Simulation summary

At the r2SCAN level, layered perovskite Sr2MoO4 (uniaxial strain ε = -1% along [001]) shows a lattice constant a of 3.907 Å, a lattice constant c of 12.83 Å, a density of 5.683 g/cm³, a mean distance to the nearest neighbour of 2.126 Å, a shortest distance from Mo to its first shell of neighbours of 1.953 Å and a longest distance from Mo to its first shell of neighbours of 2.099 Å. Experimentally, unstrained Sr2MoO4 (K2MgF4 type, I4/mmm) has a = 3.92, c = 12.84 Å. At the MACE-MPA-0 (machine-learned potential) level, Mg5HgS4Se2 [P3m1] (under biaxial strain of -1.5% in the (11-20) plane) shows a volume of 25 Å³ per atom. According to RS-DDH, CaCu2GeS4 [I-42m] has an onset of strong absorption (10 per μm) of 3.033 eV, a reflectance at 589 nm of 21.01 %, a refractive index at 589 nm of 2.692, an extinction coefficient at 589 nm of 0.000, a refractive index at 193 nm of 2.164 and an extinction coefficient at 193 nm of 1.208. According to MS-PBEl, ScRh5Sb [P4/mmm] (remark: doubtful: it includes the strain energy of another functional's geometry) has an energy of formation of -0.4 eV per atom. At the LDA level, a free-standing 2D crystal of ordered CdSe0.5Te0.5 shows a density of states within about 0.2 eV of the Fermi level of 0.250 states/eV per atom. At the Stillinger-Weber (force field) level, Zn5HgS6 [P1] (remark: doubtful: it relaxed to a cell whose proportions differ from the given one's by over 8%) shows a lowest optical phonon at the zone centre (negative if imaginary) of 67.77 cm⁻¹. According to sX-LDA, CaLiGa3 [I-4m2] has a computed band gap of 0.0 eV. At the r2SCAN level, Mo3Pt4Co [Cmm2] shows a density of 15.84 g/cm³, a mean distance to the nearest neighbour of 2.642 Å, a lattice constant a of 5.412 Å, a lattice constant b of 7.754 Å, a lattice constant c of 5.631 Å and a mean distance from the Pt site to its 12 nearest neighbours of 2.772 Å. At the HISS level, L12 Pt3Sn (shear strain of +3.6% between the [110] and [001] directions) shows a computed band gap of 0.0 eV. According to r2SCANh, ordered PbS0.4Se0.2Te0.4 [I4mm] ((110) plane strained biaxially by +3%, remaining dimensions unchanged) has a computed band gap of 1.4 eV. At the LDA level, Sr3SnHf2O9 [P4/mmm] (external pressure of 1.5 GPa) shows a computed band gap of 2.9 eV. According to PBEsol, Ti3Co5 [Cmmm] (uniaxial strain ε = +0.5% along [001]) has a volume of 12 Å³ per atom.